First-principles data

HSE06 gives In₂Ga₂SiTe₄ (C2, #5) a theoretical E_gap of 1.71 eV.
In experiments on Li2ZnSnS4 (phase not stated), the band gap is 2.87 eV. HSE06 gives Li2ZnSnS4 (I-4) a theoretical E_gap of 3.35 eV.
HSE06 gives BaSrHgSn (Amm2, #38) a theoretical E_gap of 0.00 eV.
r²SCAN+rVV10 predicts that BaMgSnBi (P4/nmm, #129) has a theoretical E_gap of 0.00 eV.
HSE06 predicts that Zn₄P₂Te (Fd3̄m, #227) has a theoretical E_gap of 0.53 eV.
HSE06 predicts that BaSnIr₂O₆ (Cmcm, #63) has a theoretical E_gap of 3.03 eV.
DD-RSH-CAM with spin-orbit coupling gives BaCdTe₂ (P3m1, #156) a theoretical E_gap of 1.43 eV.
r²SCAN+U predicts that MgAl₂TiO₆ (R3, #146) has a theoretical E_gap of 3.93 eV.